monoclinic HfO2, space group P21/c, doped with magnesium (3.12% of cation sites) and containing 1.56% compensating oxygen vacancies, εxx = εyy = +3% referred to the polar phase's (001) plane, this phase's own lowest-energy orientation, one SQS realization, Hf31MgO63 | r2SCAN+rVV10 | ⟨Z*⟩ of Mg 2.27 e | ⟨Z*⟩ of Hf 5.09 e | ⟨Z*⟩ of O -2.54 e
monoclinic ZrO2, space group P21/c, doped with magnesium (3.12% of cation sites) and containing 1.56% compensating oxygen vacancies, εxx = εyy = 0% referred to the polar phase's (111) plane, this phase's own lowest-energy orientation, one SQS realization, Zr31MgO63 | r2SCAN+rVV10 (remark: the monoclinic phase is strongly distorted) | ⟨Z*⟩ of Mg 2.28 e | ⟨Z*⟩ of Zr 5.31 e | ⟨Z*⟩ of O -2.65 e
tetragonal (P42/nmc) Hf0.5Zr0.5O2 with Mg on 3.12% of the cation sites and compensating vacancies on 1.56% of the O sites, clamped to the polar phase's (111) plane at 0% biaxial strain, in its own lowest orientation, one quasi-random Zr16Hf15MgO63 cell | r2SCAN+rVV10 | ⟨Z*⟩ of Mg 2.29 e | ⟨Z*⟩ of Hf 5.26 e | ⟨Z*⟩ of Zr 5.38 e | ⟨Z*⟩ of O -2.65 e